DFT results

We ran r2SCAN on the (110) surface of La5RuSe4 in I4/m (13.4 Å film) and found that its average nearest-neighbor distance is 2.845 Å, its separation of the film's two opposite outermost atomic planes is 12.17 Å and its minimum interatomic distance is 2.382 Å. When the (11-20) surface of Zr2AlC in R-3m (9.9 Å film) is calculated with r2SCAN, the average nearest-neighbor distance is 2.393 Å, the separation of the film's two opposite outermost atomic planes is 8.216 Å and the minimum interatomic distance is 2.158 Å. When a (100) film of HfNbAg intermetallic (around 8 angstroms thick, outermost silver swapped out for lithium) is calculated with PBEsol, the average nearest-neighbor distance is 2.799 Å, the thickness d from the bottommost to the topmost atom is 7.530 Å and the nearest-neighbour distance from a substitution site to the rest of the slab is 2.871 Å. We ran r2SCAN on the (110) surface of Ba3O in Cmme (12.0 Å film) and found that its average nearest-neighbor distance is 2.864 Å, its separation of the film's two opposite outermost atomic planes is 11.13 Å and its minimum interatomic distance is 2.249 Å. When the (100) surface of Au2Cu2Sn in P4/mbm (3.5 Å film) is calculated with r2SCAN, the average nearest-neighbor distance is 2.547 Å, the separation of the film's two opposite outermost atomic planes is 2.350 Å and the minimum interatomic distance is 2.456 Å. When the (110) surface of Ca2PtAu intermetallic in No. 123 (9.9 Å thick film) is calculated with r2SCAN, the average nearest-neighbor distance is 2.922 Å, the separation of the film's two opposite outermost atomic planes is 7.636 Å and the minimum interatomic distance is 2.846 Å. We ran r2SCAN on the (11-20) surface of La2RhAs2 (lanthanum rhodium arsenide) in No. 194 (4.2 Å thick film) and found that its average nearest-neighbor distance is 2.677 Å, its separation of the film's two opposite outermost atomic planes is 2.749 Å and its minimum interatomic distance is 2.433 Å. When the (10-10) surface of barium iridate (BaIrO3) in No. 186 (14.8 Å thick film) is calculated with r2SCAN, the average nearest-neighbor distance is 2.160 Å, the separation of the film's two opposite outermost atomic planes is 13.11 Å and the minimum interatomic distance is 2.000 Å. When a (110) film of Sc3GaO (about 13 Å thick (on the ordered crystal's own axes), with Y for the outermost Sc) is calculated with PBEsol, the average nearest-neighbor distance is 2.317 Å, the thickness d from the bottommost to the topmost atom is 12.12 Å and the nearest-neighbour distance from a substitution site to the rest of the slab is 2.232 Å. We ran r2SCAN on the (010) surface of TaNbMo2 intermetallic in No. 35 (4.6 Å thick film) and found that its average nearest-neighbor distance is 2.612 Å, its separation of the film's two opposite outermost atomic planes is 2.404 Å and its minimum interatomic distance is 2.488 Å. When the (11-20) surface of MgCd4S5 in R3m (6.2 Å film) is calculated with HSE06, the average nearest-neighbor distance is 2.459 Å, the separation of the film's two opposite outermost atomic planes is 4.419 Å and the minimum interatomic distance is 2.366 Å. We ran r2SCAN on the (010) Sc6GeSe2S3 surface in No. 12 (11.2 Å thick film) and found that its average nearest-neighbor distance is 2.582 Å, its separation of the film's two opposite outermost atomic planes is 9.771 Å and its minimum interatomic distance is 2.483 Å.